First-principles data

Cd2GeSiP4 (space group I-4), (110) surface, P termination above CdSi, from the bulk band edges | r2SCAN | valence band maximum below the vacuum level 5.51 eV
Sc2Se2S (space group C2/m), (131) surface, S termination above Sc4Se4, from the bulk band edges | r2SCAN | valence band maximum below the vacuum level 5.49 eV
CaFe2O7B2 (space group R32), (10-11) surface, half a plane of CaO2 termination above OB, Fe, O, O, O, Fe, OB and CaO2, from the bulk band edges | r2SCAN+U | valence band maximum below the vacuum level 5.92 eV
GaZn2AgO4 (space group I-42m), (101) surface, half a plane of Ag termination above O, from the bulk band edges | r2SCAN | valence band maximum below the vacuum level 5.81 eV
beta-LaS2, (100) surface, half a plane of S termination above half a plane of S, LaS, LaS and S, from the bulk band edges | HSE06 | valence band maximum below the vacuum level 5.73 eV
Nb6Mg3O11 (space group P-3m1), (01-11) surface, Mg termination above Nb, from the bulk band edges | HSE06 | valence band maximum below the vacuum level 2.77 eV
CrO2F2 (space group P21/c), (001) surface, ending in F over O, from the bulk band edges | HSE06 | valence band maximum below the vacuum level 10.16 eV
Y15GdO24 (space group C2), (110) surface, YO2 termination above O, from the bulk band edges | HSE06 | valence band maximum below the vacuum level 5.89 eV
Bi4Ba8OF2 (space group I4/mmm), (001) surface, Ba termination above Bi, from the bulk band edges | r2SCAN+rVV10 | valence band maximum below the vacuum level 2.80 eV
SnMnAgS4 (space group Imma), (110) surface, half a plane of Ag termination above S, from the bulk band edges | HSE06 | valence band maximum below the vacuum level 6.33 eV
WO3 (space group P4/nmm), (001) surface, ending in half a plane of O over W, from the bulk band edges | r2SCAN | valence band maximum below the vacuum level 7.86 eV
Rb3SmP2S8 (space group P21), (10-1) surface, ending in Rb over S, from the bulk band edges | r2SCAN+rVV10 (remark: 4f levels left out) | valence band maximum below the vacuum level 4.39 eV